formula	space group	case	theory	remark	ΔE_f [eV]
trigonal CdGa2O6Si	No. 164	neutral Ga-on-Si antisite defect, 40-atom cell, from the pure elements	DFT-r2SCAN	-	1.85
NaLiH2S2	C2	neutral Na-on-Li antisite, 24-atom cell, from the pure elements	MACE-MPA-0 (machine-learned potential)	-	0.52
TiCo2Ni	P4/mmm	neutral Co vacancy, 32-atom cell, from the pure elements	DFT-r2SCAN	doubtful	1.99
trigonal O8Si3Ti	No. 143	neutral O vacancy defect (site 1 of 4), 36-atom cell, from the pure elements	WC	doubtful: it includes the strain energy of another functional's geometry	5.28